Calculated properties

Sc<sub>5</sub>Y<sub>3</sub>Sr<sub>4</sub>O<sub>16</sub> (Pm)
functional: r²SCAN+D3(BJ)-ATM
remark: doubtful: it includes the strain energy of another functional's geometry
mixing energy relative to SrY<sub>2</sub>O<sub>4</sub> and SrSc<sub>2</sub>O<sub>4</sub> in the Pnma structure: 19.64 meV per atom